With r2SCAN with semicore states, we obtain for a Zn atom (bonded to 4 O at 1.93 to 2.06 Å) in amorphous In-Ga-Zn-O (In:Ga:Zn = 1:1:4) (defect-free, melt-quenched sample 4) (remark: such values missed their lab check; a learned potential made the glass) a C_Q (e²qQ/h) of ⁶⁷Zn of -20.8 MHz. With ωB97M-V//ωB97X-D3(BJ), we obtain for the gas-phase ion-pair formation e⁻ + Ir(allyl)(CO)2 → Ir(allyl)(CO)⁻ + CO⁺ + e⁻ (remark: not checked against measurements) a thermochemical reaction threshold ΔE(0 K) of 15.51 eV. Calculations on hydrogen ingress at the stepped (321) face of molybdenum (the most weakly bound atom of an adsorbed layer of 10.8 H atoms/nm² (6 per cell), with the others left on the surface, from its most stable site on the surface to that up to 2.15 Å deep, no tunneling) with rev-vdW-DF2 + harmonic transition-state theory (remark: not checked against measurements; a lower route may have been missed) yield a log₁₀(k/s⁻¹) at 200 °C of -1.8, a log₁₀(k/s⁻¹) at 300 °C of 0.8 and a log₁₀(k/s⁻¹) at 400 °C of 2.7. Calculations on one Ne atom in amorphous hydrogenated silicon carbonitride (a-SiCN:H) containing 21 at.% hydrogen (Si<sub>46</sub>N<sub>32</sub>C<sub>26</sub>H<sub>28</sub> model) (min.-energy site, 1 cell, d(center–nearest atom) = 2.21 Å in pristine glass, min. contact d(Ne···H) = 2.22 Å) with PBE0-D3(BJ) on r2SCAN+rVV10 geometries (remark: not checked against measurements; the glass is a bond-switching model) yield an E<sub>sol</sub> (vs. free gas, < 0 if bound) of -0.02 eV. With r2SCAN, we obtain for Nb-doped polar orthorhombic (Pca2_1) Hf<sub>0.5</sub>Zr<sub>0.5</sub>O<sub>2</sub> with Nb on 12.5% of the cation sites and compensating vacancies on 3.12% of the cation sites (stress-free, Zr<sub>14</sub>Hf<sub>13</sub>Nb<sub>4</sub>O<sub>64</sub> SQS supercell, one configuration) (remark: not checked against measurements) a theoretical electronic band gap (counting any defect levels) of 3.4 eV. With PBEsol on r2SCAN+rVV10 geometries, we obtain for the 180° domain wall on (10-10) in wurtzite Al0.667Mg0.167Hf0.167N (the zigzag inversion boundary IDB*, one random arrangement of 216 sites) (remark: not checked against measurements) a γ<sub>DW</sub> of 169 mJ/m² and an average domain wall migration barrier per unit area for a one-step advance of a flat wall of 286 mJ/m². Calculations on CH3NCH2 adsorbed on Al-terminated γ-TiAl(110) with r2SCAN+rVV10//rev-vdW-DF2 (remark: the same calculation in rev-vdW-DF2 missed its lab check on binding energies; the slab's lower magnetic state isn't used) yield a Gibbs adsorption energy within the harmonic approximation at 200 °C and 10 Pa of -0.29 eV, a Gibbs adsorption energy within the harmonic approximation at 300 °C and 10 Pa of -0.01 eV and a Gibbs adsorption energy within the harmonic approximation at 400 °C and 10 Pa of 0.27 eV. With transition-state theory on rev-vdW-DF2//r2SCAN+rVV10, we obtain for (2,4-dimethylpentadienyl)(ethylcyclopentadienyl)ruthenium adsorbed on a full inhibitor layer of acetic acid (bound by AcOH → C2H3O2* + ½ H2; 7.6 per nm²), less one molecule per cell, on bare Ru(0001) (1.57 nm² cell, gas at 10 Pa) (remark: not checked against measurements; with estimated vibrations) a log10 θ<sub>mol</sub>,eq (fractional, non-reactive) at 250 °C of -11.4. With r2SCAN+rVV10, we obtain for the reaction MoCp2H2 → MoH2(C5H5)* + C5H5* (MoCp2H2 = bis(cyclopentadienyl)dihydridomolybdenum) on TiN (100), bare (1.16 nm² periodic slab model) (remark: this method missed its lab check on barriers; a higher saddle may lie on the way; crowded by its periodic images; the adsorbed molecule has a nearly broken bond) an E<sub>TS</sub> − E<sub>IS</sub>, with the adsorbed state as initial state (IS) of 0.09 eV. Calculations on an O atom (bonded to 2 Ga and 1 Zn; 3.10 Å from the defect) at an O vacancy (charge +2; the missing O was bonded to 3 Ga; nearest metals Ga at 1.9 Å, Ga at 1.9 Å, Ga at 2.4 Å, Zn at 2.7 Å and Zn at 3.1 Å) in amorphous In-Ga-Zn oxide (In:Ga:Zn = 1:3:2) with HSE06 on r2SCAN geometries (remark: such values missed their lab check; a learned potential made the glass) yield a ¹⁷O C_Q of 5.08 MHz. With r2SCAN+rVV10, we obtain for an unsupported (100) slab of rutile TiO<sub>2</sub> (space group P42/mnm) containing 2 cation layers (zero adsorbate coverage) (remark: not checked against measurements; the film left that phase as it relaxed, and what it became depends on the search) a surface excess energy per unit area relative to the parent crystal, averaged over both sides of 1.024 J m⁻² and a magnitude of the vacuum-level step across the film of 0.00 eV. Calculations on the reaction PhSH → SPh* + H* (by S-H scission, opening one of the surface's Si-O bonds; PhSH = benzenethiol) on SiOCH model surface of methylated a-SiO<sub>2</sub> (2.8 Si-CH<sub>3</sub>/nm², 1.4 OH/nm²) (10 Pa gas pressure, 1.45 nm² cell) with transition-state theory on rev-vdW-DF2//r2SCAN+rVV10 (remark: this method missed its lab check on sticking probabilities; one patch of a glass that a learned potential made; the saddle may be that of another motion; the slab may have a lower form; with estimated vibrations) yield a decadic logarithm of the rate coefficient in s⁻¹ for reaction out of the adsorbed state at 250 °C of -8.9. With HSE06 + Boltzmann transport with a constant relaxation time, we obtain for RuSb [Pnma, No. 62] (structure optimized with r2SCAN, axes chosen so that c > a > b) (remark: the same calculation in r2SCAN missed its lab check on Hall coefficients for a constant mean free path; a component's sign depends on the scattering that is assumed) a weak-field ordinary Hall coefficient at 295 K with the magnetic field along the a axis of 1.92 ×10⁻¹⁰ m³/C, an ordinary R<sub>H</sub> (B ∥ b, B → 0, 295 K) of -2.89 ×10⁻¹⁰ m³/C, an ordinary weak-field Hall coefficient at 295 K with the field along the c axis (negative for electron-like carriers) of 0.667 ×10⁻¹⁰ m³/C and a 295 K ordinary Hall coeff. (low field, avg. over directions, − for electrons, + for holes) of -0.100 ×10⁻¹⁰ m³/C. Calculations on Mo(NH<sub>2</sub>)F<sub>3</sub>_ads + H_ads → Mo(NH<sub>2</sub>)F<sub>2</sub>_ads + HF_ads on Mo<sub>2</sub>N(001) (β phase, Mo/N-terminated) with harmonic transition-state theory on rev-vdW-DF2 (remark: this method missed its lab check on barriers) yield a log₁₀(k<sub>1</sub>/s⁻¹), forward step, per site with θ = 1 for each adsorbed reactant, T = 200 °C of -8.7, a log₁₀(k<sub>1</sub>/s⁻¹), forward step, per site with θ = 1 for each adsorbed reactant, T = 300 °C of -4.7, a log₁₀(k<sub>1</sub>/s⁻¹), forward step, per site with θ = 1 for each adsorbed reactant, T = 400 °C of -2.0 and a log10 of the reverse rate constant in s⁻¹ at 300 °C, per site at unit coverages of 10.3. With r2SCAN, we obtain for Sb substituting for Si at the coincidence interface of C54 TiSi2(001) with Ru(0001) (most stable site, one solute atom per 0.79 nm², matched at 1:3 surface cells, rotated by 29.9°, Ru strained by 2% and 1.4%, with a the shortest axis and c the longest) (remark: an idealized interface, with no sites tried inside the Ru) a d<sub>min</sub>(Sb-Ti) at the Sb solute of 2.63 Å, a d<sub>min</sub>(Sb-Si) at the Sb solute of 2.69 Å, a Bader partial charge of the Sb impurity atom of -0.61 e and a Voronoi volume V<sub>V</sub> of solute Sb of 15.6 Å3. With PBEsol, we obtain for the WC-type WC (31-43) twin boundary (remark: not checked against measurements) an excess energy of the grain boundary per unit area of 3.606 J m⁻². With r2SCAN, we obtain for an O atom (bonded to 3 In and 1 Zn; 3.19 Å from the defect) at interstitial H (charge +1; as a hydroxyl; nearest metals In at 2.8 Å, In at 2.8 Å, Ga at 2.8 Å, In at 2.9 Å and Ga at 2.9 Å) in InGaZnO<sub>4</sub> in a low-density amorphous state at 4.75 g/cm³ (remark: not checked against measurements; a learned potential made the glass; without the cell's charged background, about 0.2 eV higher per unit of positive charge; with the core hole its sign may differ) a ΔE<sub>B</sub>(O 1s, initial state) with respect to the pristine-film O average of 0.24 eV and an initial-state O 1s core-level binding energy shift relative to the same atom in the defect-free structure of 0.13 eV. With HSE06, we obtain for titanium at the aluminum position (TiAl) in AlAs (aluminum arsenide) a nearest-neighbor Ti-As distance (charge state +1) of 2.47 Å, a Ti off-site displacement, q = +1 of 0.08 Å, a nearest-neighbor Ti-As distance (charge state -1) of 2.53 Å and a Ti off-site displacement, q = -1 of 0.01 Å. Calculations on the reaction Rh(CH2CHCCH2)(Cp)* → Rh(Cp)* + CH2CHCCH2* on Rh(211) with harmonic transition-state theory on r2SCAN+rVV10//rev-vdW-DF2 (remark: the same calculation in rev-vdW-DF2 missed its lab check on barriers; the slab's lower magnetic state isn't used) yield a log10 of the rate constant of the forward reaction in s⁻¹ at 200 °C of 12.0, a log10 of the rate constant of the forward reaction in s⁻¹ at 300 °C of 12.1, a log10 of the rate constant of the forward reaction in s⁻¹ at 400 °C of 12.2 and a log10 of the reverse rate constant in s⁻¹ at 300 °C, per site at unit coverages of 10.5. Calculations on a surface Ni atom (bonded to 4 Si, and to P of the adsorbate; 0.2 Å above the adsorbate-free surface's top heavy atom) beside intact adsorbed PH3 on bare NiSi (010) substrate (Pnma axes, b < a, c) (adsorbed at an areal density of 0.89/nm²) with r2SCAN on r2SCAN+rVV10 geometries (remark: the thin slab distorts; the surface is metastable, as it has a lower form; at best metastable, as a reacted form is lower) yield a ground-state Bader charge of Ni of -0.42 e and a Bader charge of Ni with the core hole (hole charge included) of -0.06 e. Calculations on the etch step (*Si)2(*SiH)Si(OH) + HCl(g) → (*Si)2SiCl(OH) + *SiH2 (HCl breaking the Si-Si dimer bond) on OH/H-terminated Si(100)-(2×1), one OH and one H per dimer, with the OH groups all on one side of the row (in-plane supercell area: 1.18 nm2) with ωB97M-V//r2SCAN+rVV10 with a CCSD(T) cluster correction (remark: r2SCAN+rVV10 missed its lab check on barriers) yield a forward activation barrier starting from the adsorbed reactant of 1.25 eV, a relative energy of the transition state, with the separated reactants as zero of 0.83 eV and an E<sub>a</sub>,rev of 1.82 eV. Calculations on substitutional cadmium (CdGe) in Ge (germanium) with DD-RSH-CAM yield a nearest-neighbor Cd-Ge distance (charge state 0) of 2.49 Å, a Cd off-site displacement, q = 0 of 0.03 Å, a nearest-neighbor Cd-Ge distance (charge state -1) of 2.49 Å and a Cd off-site displacement, q = -1 of 0.02 Å. Calculations on interstitial O next to interstitial O in cubic Y2O3 [Ia-3] (in its lowest form at each charge) with HSE06 (remark: not checked against measurements) yield a relaxation volume of the defect with charge 0 of 14.8 Å3, a min. slope of formation energy vs. (001) biaxial tensile strain across orientational variants of the defect, charge 0 of -170 meV/%, a maximum dE_f/dε over defect orientations for biaxial tensile strain in the (001) plane, charge state 0 of -126 meV/%, a strain derivative of the defect formation energy for uniaxial stress along [110] (tensile strain positive), charge state 0, minimum over defect orientations of -132 meV/% and a maximum ∂E<sub>form</sub>/∂ε over orientations, uniaxial tension along [110] with lateral relaxation, charge state 0 of -1 meV/%. Calculations on LuPtP [P-6m2, No. 187] (cell and coordinates from the r²SCAN meta-GGA) with HSE06 (remark: the lattice has imaginary phonons at 295 K in one or more functionals) yield a mean Fermi velocity v<sub>F</sub> of 8.02 ×10⁵ m/s. Calculations on nitrogen-doped polar orthorhombic Hf<sub>0.5</sub>Zr<sub>0.5</sub>O<sub>2</sub> (space group Pca2_1), N on 6.25% of anion sites, compensating V_O on 3.12% of O sites (unstressed, one Hf<sub>16</sub>Zr<sub>16</sub>O<sub>58</sub>N<sub>4</sub> special quasi-random structure, single-domain, long axis labelled 1, positive 3 along the polarization relative to the fluorite parent phase) with HSE06 (remark: not checked against measurements) yield a d<sub>31</sub> of -0.4 pm/V, a d<sub>32</sub> of -2.3 pm/V, a d<sub>15</sub> of -1.1 pm/V and a d<sub>24</sub> of 11.3 pm/V. Calculations on the elementary step CCN* + * → C2* + N* on Al<sub>3</sub>Ti(110) with Al termination with RPBE//rev-vdW-DF2 (remark: not checked against measurements) yield a ΔE<sub>rxn</sub> (species adsorbed separately) of 0.31 eV. With PBEsol ΔSCF on r2SCAN+rVV10 geometries, we obtain for a C atom (in C2H5; bonded to 2 H and C, and to Ir of the surface; one of 2 alike) of the adsorbed product of the step ZnEt* → Zn* + Et* (earlier: ZnEt2 dissociates at its bond to Et) on adsorbate-free Ir(111) (adsorbed at an areal density of 0.98/nm²) (remark: its lab check passed, but had no case like this; the product may have lower forms) a C 1s core-electron binding energy (CEBE) from E<sub>F</sub> on a scale anchored to one measured line of 283.09 eV. With transition-state theory on optB88-vdW//r2SCAN+rVV10, we obtain for the reaction O-H* + AlMe2(OiPr) → O-AlMe2* + iPrOH (AlMe2(OiPr) = isopropoxodimethylaluminium) on non-crystalline Al<sub>2</sub>O<sub>3</sub> with 7.2 surface OH groups per square nanometer (10 Pa gas pressure, 1.11 nm² cell) (remark: r2SCAN+rVV10 missed its lab check on sticking probabilities; an unconfirmed saddle; includes a surface proton's move; one patch of a glass that a learned potential made; the slab has a lower form; with estimated vibrations) a log10 of the site-normalized net reaction rate in s⁻¹ at 150 °C, with competing channels neglected of 4.4, a log10 of the site-normalized net reaction rate in s⁻¹ at 250 °C, with competing channels neglected of 4.3, a log10 of the site-normalized net reaction rate in s⁻¹ at 350 °C, with competing channels neglected of 4.3 and a log10 of the site-normalized net reaction rate in s⁻¹ at 450 °C, with competing channels neglected of 4.3. Calculations on an In atom (bonded to 5 O; 3.52 Å from the defect) at an O vacancy holding one H (charge +1; as H on metal; the missing O was bonded to 2 In and 2 Ga; nearest metals Ga at 2.1 Å, In at 2.2 Å, In at 2.2 Å, Ga at 2.4 Å and In at 3.5 Å) in amorphous In-Ga-Zn-O (In:Ga:Zn = 3:2:1) with HSE06 on r2SCAN geometries (remark: such values missed their lab check, which had only other elements; a learned potential made the glass) yield a C_Q (e²qQ/h) of ¹¹⁵In of 299 MHz. Calculations on molybdenum at the zirconium position (MoZr) in m-zirconia (spin-polarized, total moment 1 μB at charge state +1 and 2 μB at charge state 0) with HSE06 (remark: the host also self-traps holes; such values missed their lab check) yield a luminescence band width at 0 K for capture of a hole by the defect with charge 0 of 0.53 eV. With ωB97M-V without VV10//ωB97X-D3(BJ), we obtain for gaseous Hf(NMe2)2 (name: bis(dimethylamido)hafnium) a permanent dipole moment of 0.88 D. Calculations on a C atom (bonded to 3 H and C; one of 2 alike) of intact adsorbed iPrOH on clean Si-Co-Si trilayer-terminated CoSi<sub>2</sub>(111) (adsorbed at an areal density of 0.91/nm²) with PBEsol ΔSCF on r2SCAN+rVV10 geometries (remark: not checked against measurements; the hole is probably overscreened in this small cell) yield a core-level C 1s binding-energy shift (relative to C bonded to 3 H and C in gaseous iPrOH, after adding the adsorbate-free surface's work function) of 0.09 eV.